First-principles data

According to r2SCAN, MgRuRhBi (space group F-43m) has a density of 10.95 g/cm³, a cohesive energy of 4.03 eV/atom and a states at Fermi level of 0.28 per eV per atom.